Calculated properties

According to DFT (r2SCAN), the complex of an interstitial H atom and a substitutional S_Mo defect in cubic molybdenum (Im-3m) (pair at 2.18 Å in a cell of 108 lattice sites, no bridging host atoms, 3 Mo in the first shell of H) has an off-center displacement of S of 0.71 angstrom.